Calculated properties

When a surface In atom (bonded to 3 P, and to O of the adsorbate; 2.6 Å below the adsorbate-free surface's top heavy atom) beside reacted RuO4 (split into O3Ru (on In and P) and O (on In and P)) on bare InP(110) (coverage 0.68 per nm²) is calculated with r2SCAN on r2SCAN+rVV10 geometries (remark: other products may be lower), the Bader charge of In (ground state) is 1.06 e and the Bader charge of In (with the core hole, counting its charge) is 1.23 e.

We ran r2SCAN+rVV10 on a single In atom on unsupported pristine trigonal-prismatic (1H) monolayer WSe2 at 2% equibiaxial tensile strain (where it lands) and found that its Bader charge of In is 0.67 e and its shortest In-Se distance is 2.97 Å.

When In hopping between interstitial positions in CZr in Fm-3m is calculated with r2SCAN meta-GGA, the Bader charge of In (in the lowest state) is -0.30 e, the magnetic moment of In (in the lowest state) is 0 μB, the relaxation volume (in the lowest state) is 25.5 Å³, the shortest In-C distance (in the lowest state) is 2.26 Å and the shortest In-Zr distance (in the lowest state) is 2.61 Å.

When an In atom (in C2H6In; bonded to 2 C, and to Br of the surface) of reacted InMe3 (split into C2H6BrIn (with Br from the slab, with no bond to the surface) and CH3 (on Si)) on (2×1)-reconstructed Si(100) surface with each dimer atom capped by one Br (coverage 0.85 per nm²) is calculated with r2SCAN on r2SCAN+rVV10 geometries (remark: other products may be lower), the Bader charge of In (ground state) is 1.24 e, the Bader charge of In (with the core hole, counting its charge) is 1.58 e and the adsorbate's gain of Bader electrons with the core hole (which overstates the charge transfer) is 0.33.

We ran r2SCAN meta-GGA on migration of the In_Ti–V_Ti pair in CNTi2 in I4_1/amd (an ordered alloy) and found that its Bader charge of In (at the transition state) is 1.54 e, its magnetic moment of In (at the transition state) is 0 μB, its relaxation volume (at the transition state) is 11.4 Å³, its shortest In-N distance (at the transition state) is 2.18 Å and its shortest In-C distance (at the transition state) is 2.22 Å.

We ran r2SCAN meta-GGA on interstitial In in amorphous Y2O3 (charge +2, mean over cells' lowest sites) (remark: a learned potential made the glass) and found that its Bader charge of In is 1.26 e and its net spin moment is 1 μB.

We ran r2SCAN meta-GGA on an interstitial In solute atom in hydrogenated amorphous silicon carbonitride SiCN:H (21% H) (charge +1, mean over cells) (remark: the glass is a bond-switching model; the guest binds to a flaw of the glass in some cells) and found that its Bader charge of In (at the start of migration) is 0.76 e, its net spin moment (at the start of migration) is 0.0 μB, its distance from In to its nearest atom (at the start of migration) is 2.63 Å and its strain energy of the glass (at the start of migration) is -1.29 eV.

When cleavage fracture on a (100) plane decorated with In_Cu substitutional defects in Cu in Fm-3m (3.92 In per nm² or 1 per 4 primitive cells of the plane, neutral cell, cut between atomic planes 1.79 Å apart, with In on the relaxed surface after cleaving) is calculated with r2SCAN meta-GGA, the Bader charge of In is 0.33 e, the shortest In-Cu distance is 2.588 Å and the height of In above the outermost host atom is 0.54 Å.